α-cristobalite SiO2(101) with 4.9 ≡Si–OH per nm² and 3.7 added HCl per nm², recoil ejection of H from the surface, kick along the outward normal to the H atom and not to its ligands, which has 1 H-Cl bond to the surface or its ligands and lies 0.40 Å below the highest atom, 1.63 nm² cell at 0 K by DFT (r2SCAN) -> length of its H-Cl bond to the surface or its ligands (before the kick) 1.37 Å, Bader charge on the kicked H atom before the kick 0.41 e, average net atomic charge (Bader) per Cl atom bonded to it before the recoil is applied -0.48 e